[r²SCAN+rVV10] clean W(110) surface, reaction MoO2(acac)2 → C10H13MoO6* + H* (by C-H scission; MoO2(acac)2 = bis(acetylacetonato)dioxomolybdenum) at a full inhibitor layer of butanethiol (bound by BuSH → C4H9S* + ½ H2; 6.1 per nm²), slab cell with a surface area of 1.48 nm² (remark: not checked against measurements; from a constrained structure, not a true saddle): ΔETS (vs. separated reactants) = 5.69 eV, activation barrier relative to the adsorbed state = 6.39 eV, transition-state energy difference between the inhibited and uninhibited surfaces (inhibited − uninhibited, each at its best site) = 11.99 eV